Calculated properties

When cubic MgRhZnGa (F-43m) is calculated with r2SCAN meta-GGA, the density of states within about 0.2 eV of the Fermi level is 0.359 states/eV per atom, the mean Fermi velocity is 8.630 10⁵ m/s, the Drude plasma energy (mean over directions) is 6.958 eV and the resistivity times mean free path, ρλ (mean over directions) is 8.846 10⁻¹⁶ Ω m².
When rhombohedral Y₂SeS (R3m) is calculated with GAM, the density of states within about 0.2 eV of the Fermi level is 0.136 states/eV per atom.
When trigonal IrPt₂Al₂ (P-3m1) is calculated with HSE06 hybrid DFT, the density of states within about 0.2 eV of the Fermi level is 0.205 states/eV per atom, the shear modulus (Hill average) is 91.48 GPa, the Young's modulus (Hill average) is 238.9 GPa, the elastic constant C11 is 336.0 GPa, the elastic constant C12 is 149.6 GPa and the elastic constant C13 is 138.0 GPa.
We ran DFT (PBEsol) on Ni2CuSn (I4/mmm) (-2% biaxial strain in the (001) plane) and found that its density of states within about 0.2 eV of the Fermi level is 0.472 states/eV per atom, its mean Fermi velocity is 5.703 10⁵ m/s, its energy relative to the unstrained cell is 4.275 meV/atom and its mean in-plane stress, positive in tension is -3.181 GPa.
We ran DFT (PBEsol) on orthorhombic VCrB₂ (Amm2) (at 5 GPa) and found that its density of states within about 0.2 eV of the Fermi level is 0.536 states/eV per atom and its mean Fermi velocity is 3.588 10⁵ m/s.
When orthorhombic LuInOS (Cmme) is calculated with TASK, the density of states within about 0.2 eV of the Fermi level is 0.196 states/eV per atom.
When MgScPtAu (F-43m) (on the lattice of MgScPtCu) is calculated with AM05, the density of states within about 0.2 eV of the Fermi level is 0.453 states/eV per atom and the mean Fermi velocity is 8.304 10⁵ m/s.
When orthorhombic NbWMoC₃ (Amm2) is calculated with r2SCAN meta-GGA, the density of states within about 0.2 eV of the Fermi level is 0.479 states/eV per atom, the Drude plasma energy (mean over directions) is 4.163 eV and the resistivity times mean free path, ρλ (mean over directions) is 11.93 10⁻¹⁶ Ω m².
We ran vdW-DF-cx on tetragonal HfAlC₂ (P4/mmm) (+1.2% uniaxial strain along [001]) and found that its density of states within about 0.2 eV of the Fermi level is 0.604 states/eV per atom, its mean Fermi velocity is 4.379 10⁵ m/s, its energy relative to the unstrained cell is 1.388 meV/atom and its uniaxial stress, positive in tension is 3.614 GPa.
We ran HSE06 hybrid DFT on orthorhombic Ta₃PtN (Pmmm) and found that its density of states within about 0.2 eV of the Fermi level is 0.462 states/eV per atom.
We ran r2SCAN meta-GGA on trigonal SrMn₂Sb₂ (P-3m1) (+2% biaxial strain in the (0001) plane) (remark: not the ground state; doubtful: it relaxed to a cell whose proportions differ from the given one's by over 8%) and found that its density of states within about 0.2 eV of the Fermi level is 0.181 states/eV per atom, its spin polarisation near the Fermi level is -56.88 %, its largest spin moment on one atom is 4.608 μB, its energy relative to the unstrained cell is 6.602 meV/atom and its mean in-plane stress, positive in tension is 1.760 GPa.
We ran BLYP on hexagonal BaY (P-6m2) and found that its density of states within about 0.2 eV of the Fermi level is 1.922 states/eV per atom, its mean Fermi velocity is 2.060 10⁵ m/s, its Drude plasma energy (mean over directions) is 2.817 eV, its Drude plasma energy (in the basal plane) is 2.952 eV, its Drude plasma energy (along c) is 2.528 eV and its resistivity times mean free path, ρλ (mean over directions) is 16.49 10⁻¹⁶ Ω m².
When tetragonal Pt₂ZnCu₅ (I4/mmm) is calculated with SOGGA, the density of states within about 0.2 eV of the Fermi level is 0.236 states/eV per atom.
When tetragonal BaMgPt₂Al (I-4m2) is calculated with DFT (PBEsol), the density of states within about 0.2 eV of the Fermi level is 0.457 states/eV per atom, the shear modulus (Hill average) is 28.90 GPa, the Young's modulus (Hill average) is 77.74 GPa, the elastic constant C11 is 116.5 GPa, the elastic constant C12 is 54.96 GPa and the elastic constant C13 is 71.62 GPa.
When cubic TaNi₂ (Fd-3m) is calculated with WC, the density of states within about 0.2 eV of the Fermi level is 1.421 states/eV per atom.
We ran HSE06 hybrid DFT on tetragonal Au₂AgCuIn₂ (P-4m2) and found that its density of states within about 0.2 eV of the Fermi level is 0.348 states/eV per atom.
When MgVPd2 (P4/mmm) is calculated with r2SCAN meta-GGA, the density of states within about 0.2 eV of the Fermi level is 0.711 states/eV per atom, the Drude plasma energy (mean over directions) is 4.813 eV, the Drude plasma energy (in the basal plane) is 4.849 eV, the Drude plasma energy (along c) is 4.740 eV, the resistivity times mean free path, ρλ (mean over directions) is 10.38 10⁻¹⁶ Ω m² and the resistivity times mean free path, ρλ (in the basal plane) is 9.626 10⁻¹⁶ Ω m².
We ran MS-PBEl on trigonal SrLaAg₂Ga₂ (P-3m1) and found that its density of states within about 0.2 eV of the Fermi level is 0.868 states/eV per atom.
We ran rSCAN on orthorhombic Au₄AgSn₃ (Pmm2) (+2% uniaxial strain along [001], other dimensions held) and found that its density of states within about 0.2 eV of the Fermi level is 0.374 states/eV per atom.
When TaWNb4 (Cmmm) is calculated with OFR2, the density of states within about 0.2 eV of the Fermi level is 1.180 states/eV per atom.
When tetragonal Ca₂Sn₂SbP (P4mm) is calculated with LDA (VWN), the density of states within about 0.2 eV of the Fermi level is 0.245 states/eV per atom.
When rhombohedral Er₂BiTe (R-3m) (at 4.5 GPa) is calculated with MS-PBEl, the density of states within about 0.2 eV of the Fermi level is 3.386 states/eV per atom, the mean Fermi velocity is 0.571 10⁵ m/s, the spin polarisation near the Fermi level is -95.14 % and the largest spin moment on one atom is 2.582 μB.
We ran DFT-LDA on cubic CrMn₂Ga (Fm-3m) (+2.4% biaxial strain in the (001) plane, other dimensions held) and found that its density of states within about 0.2 eV of the Fermi level is 1.116 states/eV per atom, its mean Fermi velocity is 2.315 10⁵ m/s, its spin polarisation near the Fermi level is -41.46 % and its largest spin moment on one atom is 3.130 μB.
We ran r2SCAN meta-GGA on Rh5Ni (P4/mmm) (+1% uniaxial strain along [001]) and found that its density of states within about 0.2 eV of the Fermi level is 1.364 states/eV per atom, its energy relative to the unstrained cell is 1.138 meV/atom and its uniaxial stress, positive in tension is 2.522 GPa.